CsAg2FeF6 [F-43m, #216] by r2SCAN+U => maximum magnetic moment on an individual atom 4.06 μB, volume magnetization μ0M 0.00 T, ferromagnetic stabilization energy relative to the lowest competing magnetic order -7 meV per magnetic atom